DFT results

C6H6In2I2Se4 (P-1), at 1 GPa
functional: r2SCAN+D3(BJ)
conduction-band effective mass: 0.62 mₑ